Calculated properties

| Formula | Space group | Method | Result | experiment |
|---|---|---|---|---|
| ThCu2K2S4 | C2/m, No. 12 | r2SCAN | total magnetic moment per atom 0.00 μ_B/atom | - |
| Hf3Li3N5 | R3m, No. 160 | r2SCAN | ρ_calc 8.49 g/cm^3; energy above the convex hull of competing phases 71 meV atom⁻¹; cohesive energy 5.86 eV per atom | - |
| BiBa2O3I | P21/m, No. 11 | r2SCAN+rVV10 | ρ_calc 6.03 g/cm^3; energy above the convex hull of competing phases 29 meV atom⁻¹; cohesive energy 4.69 eV per atom | - |
| BaTh2PN5 | I4/mcm | r2SCAN | total magnetic moment per atom 0.00 μ_B/atom | - |
| Rh2Sb | Fm-3m, No. 225 | r2SCAN | enthalpy of formation -0.37 eV per atom | - |
| U4O9 | Pm-3m, No. 221 | r2SCAN+U | enthalpy of formation -3.45 eV per atom | U4O9 (phase not stated): formation enthalpy = -4510.4 kJ/mol (298 K) |
| SiPNCl6 | C2/m, No. 12 | r2SCAN+D4 | average volume per atom 25.6 Å3/atom | - |
| ZrNa2Cl6 | Pnnm, No. 58 | PBE | enthalpy of formation -1.89 eV per atom | ZrNa2Cl6 (P-3m1): formation enthalpy = -2.113 eV/atom (298 K) |
| TiLaSrO4 | P4/nmm, No. 129 | r2SCAN | enthalpy of formation -3.37 eV per atom | - |
| LiAlSi2O6 | P1 | r2SCAN+D4 | ρ_calc 2.11 g/cm^3; energy above the convex hull of competing phases 56 meV atom⁻¹ | LiAlSi2O6 (spodumene, C2/c): density = 3.18 g/cm³ (natural gem) |
| Mg4Li6O7 | R-3m, No. 166 | HSE06 | calculated energy band gap 6.69 eV | - |
| TlBOF2 | Pnma, No. 62 | r2SCAN | total magnetic moment per atom 0.00 μ_B/atom | - |